Simulation summary

BLYP gives ZnGaAsO (Pca21) (remark: doubtful: it includes the strain energy of another functional's geometry) a formation energy from the elements of -0.88 eV/atom. PBEsol gives CaCd₃Mg₂ (P4/mmm) a formation energy from the elements of -0.21 eV/atom.